DFT results

With MN15, we obtain for As₂Se₃ (arsenic triselenide) in Pnma, #62 a calculated lowest direct band-gap energy E_dir of 2.380 eV. Experiment gives As2Se3 (phase not stated) a smallest direct gap of 2.2 eV (single crystal, optical absorption and photoconduction).
With r²SCAN+SOC, we obtain for Pt₅Ag in P4/mmm, #123 an electronic DOS in a window of about ±0.2 eV centered on the Fermi energy of 1.243 states/eV per atom.
Calculations on Hf2VMo2 in R-3m with PBEsol+DMFT yield a calculated band gap Eg of 0.00 eV.
Calculations on PtMo₂W in P4₂/mmc, #131 with EAM (force field) (remark: without LO-TO splitting) yield a highest-frequency Γ mode without LO–TO splitting of 342 cm-1.
With PBEsol, we obtain for ZrLi₂KCsTe₄ in P2, #3 (on the lattice of CsKLi2ZrSe4) (remark: doubtful) an ε(0) of 8.9.
Calculations on ordered Al₂Hf₀.₅Zr₀.₅N₂ in P2/m, #10 with r²SCAN+D3(BJ) yield an electronic DOS in a window of about ±0.4 eV centered on the Fermi energy of 0.269 states/eV per atom and a formation energy referenced to the R-3m phases of Al₂ZrN₂ and Al₂HfN₂ of 1.010 meV per atom.
Calculations on Zn₂MgSeTe₂ in Imm2, #44 with N12-SX yield a calculated band gap Eg of 2.24 eV.
Calculations on ordered Cs₁.₅Na₁.₅As in R-3m, #166 with r²SCAN+SOC yield an average electron effective mass of 0.18 mₑ.
With PBEsol, we obtain for Cu₃KRb₂Cl₆ in C2/m, #12 an ε(0) of 3.5.
Calculations on ZnCu₂Cl₄ in I-42m, #121 with r2SCAN yield a hole effective mass (harmonic mean over directions) of 1.970 mₑ.
Calculations on BaCa2S3 in Immm with PET-OMat-S (machine-learned potential) yield a cell volume per atom of 28.0 Å³/atom.
With PBEsol, we obtain for Cu₂AgKBr₄ in I222, #23 (remark: without LO-TO splitting) a highest-frequency Γ mode without LO–TO splitting of 300 cm-1.
With WC, we obtain for LaSc5N6 in P-3m1 a calculated band gap Eg of 0.00 eV.
With PET-OMat-S (machine-learned potential), we obtain for AgPt₂V in P4/mmm, #123 a ΔHf of -0.38 eV atom⁻¹.
Calculations on W₂YLaN₆ in Amm2, #38 with PBEsol yield a cell volume per atom of 14.2 Å³/atom.
Calculations on MgC₂ (magnesium acetylide) in C2/m, #12 with PET-MAD-S 1.6+D3(BJ) (machine-learned potential) yield a lowest Γ-point phonon frequency excluding acoustic modes (imaginary reported as negative) of 165.8 cm-1.